Calculated properties

Calculations on ordered Ba0.5Ca0.5Sn in Pmmn (face: (0 0 1), rich: Sn) with r2SCAN yield a surface energy of the most stable (001) termination in the Sn-rich limit of 0.28 J m-2 and a Φ_(001) for the lowest-energy termination at the Sn-rich limit of 1.60 eV.